Calculated properties

r2SCAN+rVV10 run on monoclinic HfO₂, space group P21/c, with Ti substituted on 6.25% of the cation sublattice, stress-free, one quasi-random Hf30Ti2O64 cell finished: Z*(Ti), mean = 5.08 e, Z*(Hf), mean = 5.16 e, Z*(O), mean = -2.58 e
r2SCAN+rVV10 run on tetragonal Hf₀.₅Zr₀.₅O₂:Ti (P42/nmc, Ti at 6.25% of cations), clamped to the polar phase's (111) plane at -2% biaxial strain, in its own lowest orientation, one quasi-random Hf15Zr15Ti2O64 cell (remark: the tetragonal cell is distorted, and is tetragonal only on average) finished: Z*(Ti), mean = 5.07 e, Z*(Hf), mean = 5.24 e, Z*(Zr), mean = 5.29 e, Z*(O), mean = -2.63 e
r2SCAN+rVV10 run on tetragonal (P42/nmc) ZrO2 with Ti on 6.25% of the cation sites, clamped to the polar phase's (111) plane at -3% biaxial strain, in its own lowest orientation, one quasi-random Zr30Ti2O64 cell (remark: the tetragonal cell is distorted, and is tetragonal only on average) finished: Z*(Ti), mean = 5.18 e, Z*(Zr), mean = 5.32 e, Z*(O), mean = -2.66 e
r2SCAN+rVV10 run on HfO₂:Ti (Pca2₁, Ti on 6.25% of cation sites), (111) film at +1% biaxial strain, one quasi-random Hf30Ti2O64 cell finished: Z*(Ti), mean = 5.23 e, Z*(Hf), mean = 5.23 e, Z*(O), mean = -2.61 e
r2SCAN+rVV10 run on monoclinic Hf₀.₅Zr₀.₅O₂, space group P21/c, with Ti substituted on 37.5% of the cation sublattice, stress-free, one quasi-random Ti12Hf10Zr10O64 cell finished: Z*(Ti), mean = 5.19 e, Z*(Hf), mean = 5.32 e, Z*(Zr), mean = 5.42 e, Z*(O), mean = -2.65 e
r2SCAN+rVV10 run on wurtzite Al0.67Sc0.33N with Mg on 2.08% of the cation sites and Ti on 2.08% of the cation sites, stress-free, one quasi-random Al30Sc16TiMgN48 cell finished: mean Z*⊥(Ti), perpendicular to c = 3.47 e, mean Z*33 of Ti (3 ∥ c) = 4.17 e, mean Z*⊥(N), perpendicular to c = -2.77 e, mean Z*33 of N (3 ∥ c) = -2.95 e
r2SCAN+rVV10 run on HfO₂:Ti (Pca2₁, Ti on 12.5% of cation sites), (001) film at +2% biaxial strain, one quasi-random Hf28Ti4O64 cell finished: Z*(Ti), mean = 5.32 e, Z*(Hf), mean = 5.26 e, Z*(O), mean = -2.63 e
r2SCAN+rVV10 run on tetragonal HfO₂:Ti (P42/nmc, Ti at 12.5% of cations), stress-free, one quasi-random Hf28Ti4O64 cell (remark: the tetragonal cell is distorted, and is tetragonal only on average; the cell is held, and may deform if free; the atoms moved further after the cell was relaxed, which leaves some stress) finished: Z*(Ti), mean = 5.24 e, Z*(Hf), mean = 5.29 e, Z*(O), mean = -2.64 e
r2SCAN+rVV10 run on monoclinic ZrO₂, space group P21/c, with Ti substituted on 3.12% of the cation sublattice, stress-free, one quasi-random Zr31TiO64 cell finished: Z*(Ti), mean = 5.19 e, Z*(Zr), mean = 5.31 e, Z*(O), mean = -2.66 e
r2SCAN+rVV10 run on monoclinic (P21/c) Hf0.5Zr0.5O2 with Ti on 6.25% of the cation sites, stress-free, one quasi-random Hf15Zr15Ti2O64 cell finished: Z*(Ti), mean = 5.13 e, Z*(Hf), mean = 5.21 e, Z*(Zr), mean = 5.28 e, Z*(O), mean = -2.62 e